compound	space group	case	functional	mean atomic volume [Å³/atom]
Sc2CH2	P-3m1, #164	(0001) biaxial strain, ε = -0.5%	HSE06	10.7